First-principles data

With DFT (PBE), we obtain for LaB12 in Fm-3m a DOS near EF (about ±0.4 eV) of 0.087 states/eV per atom.
With r2SCAN meta-GGA, we obtain for Ti3CN2 in I4/mmm a DOS near EF (about ±0.4 eV) of 0.329 states/eV per atom.
Calculations on In5Sn in R32 (biaxially strained by +2% in the (0001) plane) with optB88-vdW yield a DOS near EF (about ±0.4 eV) of 0.470 states/eV per atom.
With DFT (PBE), we obtain for Hf6ZrTiC2N6 in Pm a DOS near EF (about ±0.4 eV) of 0.294 states/eV per atom and a mixing energy relative to Hf3ZrCN3 and Hf3TiCN3 in the R3m structure of 4.995 meV per atom.
With DFT (PBEsol), we obtain for a neutral Mo-on-Zr antisite (site 1 of 2) in Zr3MoC4 in R-3m (32-atom cell) a DOS near EF (about ±0.4 eV) of 0.291 states/eV per atom.
With DFT (PBEsol), we obtain for C15 ZrMo2 in Fd-3m a DOS near EF (about ±0.4 eV) of 0.626 states/eV per atom.
Calculations on an I_Te center (site 1 of 2) in Sn2SSeTe2 in P3m1 (1/8 substitution) with optB88-vdW yield a DOS near EF (about ±0.4 eV) of 0.360 states/eV per atom.
With DFT (PBEsol), we obtain for a H_i⁰ center in hexagonal ReB2 (periodic cell with 24 atoms) a DOS near EF (about ±0.4 eV) of 0.190 states/eV per atom.
Calculations on a V_In⁰ center (next to 1 P and 3 Sb) in In2PSb in P3m1 (periodic cell with 36 atoms) with DFT-LDA (remark: doubtful) yield a DOS near EF (about ±0.4 eV) of 0.199 states/eV per atom.
Calculations on MoSi in P213 with DFT (PBEsol) yield a DOS near EF (about ±0.4 eV) of 0.643 states/eV per atom.
With r²SCAN+rVV10, we obtain for WVS2Te2 in P3m1 a DOS near EF (about ±0.4 eV) of 0.212 states/eV per atom, a spin polarization P close to the Fermi level of -23.49 % and a maximum local spin moment of 0.934 Bohr magnetons.
Calculations on a V_Ta⁰ center in BiTaS4 in Cm (periodic cell with 36 atoms) with optB88-vdW yield a DOS near EF (about ±0.4 eV) of 0.235 states/eV per atom.
With DFT (PBEsol), we obtain for P substituting for C (site 2 of 7) in HfTa4Nb2C7 in R3m (4.76% P) a DOS near EF (about ±0.4 eV) of 0.315 states/eV per atom.
With DFT (PBE), we obtain for a Si_Pd⁰ center in MnP-type PdSi (periodic cell with 32 atoms) a DOS near EF (about ±0.4 eV) of 0.323 states/eV per atom.
Calculations on TiSnS2Se2 in P3m1 with PBE+D3(BJ) yield a DOS near EF (about ±0.4 eV) of 0.173 states/eV per atom, a VRH shear modulus G of 22.41 GPa, an isotropic Young's modulus in the Voigt–Reuss–Hill (VRH) scheme of 56.05 GPa, an elastic constant C11 of 119.1 GPa, an elastic constant C12 of 29.83 GPa and an elastic constant C13 of 13.03 GPa.
With r2SCAN meta-GGA, we obtain for Cd substituting for Ag in L12 Au3Ag in Pm-3m (1 in 8) a DOS near EF (about ±0.4 eV) of 0.279 states/eV per atom.
With DFT (PBEsol), we obtain for NaAg2 in Fd-3m a DOS near EF (about ±0.4 eV) of 0.277 states/eV per atom.
With DFT (PBE), we obtain for Ag3O4 in P21/c (remark: doubtful) a DOS near EF (about ±0.4 eV) of 0.408 states/eV per atom.
Calculations on NiCo2S4 in I41/amd with DFT (PBE) yield a DOS near EF (about ±0.4 eV) of 0.574 states/eV per atom.
Calculations on beta-Ti with DFT (PBEsol) yield a DOS near EF (about ±0.4 eV) of 2.170 states/eV per atom.
Calculations on a Mn_Ti center in TiAl3 in C2/m (1/6 substitution) with DFT (PBEsol) yield a DOS near EF (about ±0.4 eV) of 0.611 states/eV per atom, a spin polarization P close to the Fermi level of -0.53 %, a net μ_spin per cell of 1.85 Bohr magnetons and a maximum local spin moment of 2.284 Bohr magnetons.
With DFT-LDA, we obtain for 1T-TiSe2 a DOS near EF (about ±0.4 eV) of 0.327 states/eV per atom.
With DFT-LDA, we obtain for a Mg_Ti center in HfZrTi2Si8 in Cm (1/4 substitution) a DOS near EF (about ±0.4 eV) of 0.259 states/eV per atom.
With DFT (PBEsol), we obtain for Ta2VC3 in I4/mmm a DOS near EF (about ±0.4 eV) of 0.421 states/eV per atom, a VRH shear modulus G of 221.3 GPa, an isotropic Young's modulus in the Voigt–Reuss–Hill (VRH) scheme of 542.0 GPa, an elastic constant C11 of 641.1 GPa, an elastic constant C12 of 252.9 GPa and an elastic constant C13 of 121.8 GPa.
With r²SCAN+D3(BJ)-ATM, we obtain for an Al_Si center (site 3 of 8) in Hf3Zr3Pd2Si8 in Pm (6.25% Al doping) a DOS near EF (about ±0.4 eV) of 0.359 states/eV per atom.
With revTPSS, we obtain for a N_C center in Si4GeC3 in P-43m (16.7% N doping) a DOS near EF (about ±0.4 eV) of 0.076 states/eV per atom.
With DFT-LDA, we obtain for Li3Zr2Ir3B in R3m (remark: doubtful) a DOS near EF (about ±0.4 eV) of 0.484 states/eV per atom.
Calculations on a V_Fe⁰ center in alpha′-CoFe (periodic cell with 32 atoms) with DFT (PBEsol) (remark: doubtful) yield a DOS near EF (about ±0.4 eV) of 0.651 states/eV per atom and a spin polarization P close to the Fermi level of -46.24 %.
Calculations on Mo2CSi in P-6m2 with DFT (PBE) yield a DOS near EF (about ±0.4 eV) of 0.479 states/eV per atom.
With PW91, we obtain for WMoSi4 in Cmme a DOS near EF (about ±0.4 eV) of 0.128 states/eV per atom.
Calculations on HfMoN2 in P-6m2 with r2SCAN meta-GGA yield a DOS near EF (about ±0.4 eV) of 0.404 states/eV per atom.
With GFN1-xTB (tight binding), we obtain for GeCSi6 in Cm a DOS near EF (about ±0.4 eV) of 0.099 states/eV per atom and a mixing energy relative to GeSi3 and CSi3 in the C2/m structure of -5.536 meV per atom.